DFT results

DFT (PBEsol) predicts that neutral C_i in Bi4As3 (R-3m) (periodic cell with 28 atoms) has an electronic density of states near the Fermi level (within about 0.4 eV) of 0.471 states/eV per atom.

r2SCAN meta-GGA predicts that Ca3Ta3WN8 (R-3m) has an electronic density of states near the Fermi level (within about 0.4 eV) of 0.374 states/eV per atom.